Task: estimate the HISS result for an O vacancy with added H and F near the a-SiO₂/a-InGaZnO₄ interface (model 2) (0.4 Å into the a-SiO₂ from interface 1) (remark: one site in one model; one charge is only metastable; includes a wider rearrangement of the stack; its depth differs with its charge; the same calculation in HSE06 missed its lab check).
Answer: defect level (+2/0) above EV of a-InGaZnO₄ 3.58 eV

Task: estimate the r2SCAN result for oxygen vacancy with incorporated nitrogen near the interface between amorphous Al₂O₃ and the amorphous InGaZnO₄ beneath it (1.5 Å into the a-InGaZnO₄ from interface 1) (remark: one site in one model; the glass itself may hold the carrier; the passivant doesn't stay bonded at the defect; the defect moves or rebonds away from this site; a nearby site is lower; a lower state of another sort isn't counted; its depth differs with its charge; the same calculation in HSE06 missed its lab check).
Answer: defect level (+4/+3) above EV of a-InGaZnO₄ 0.92 eV

Task: estimate the HISS result for an O vacancy with Mg in place of Hf beside it near the interface of amorphous HfO2 on amorphous InGaZnO4 (0.0 Å into the a-HfO₂ from interface 1) (remark: one site in one model; one charge is only metastable; includes a wider rearrangement of the stack; the same calculation in HSE06 missed its lab check).
Answer: defect level (0/-1) above EV of a-InGaZnO₄ 5.70 eV, defect level (0/-2) above EV of a-InGaZnO₄ 4.70 eV and defect level (-1/-2) above EV of a-InGaZnO₄ 3.71 eV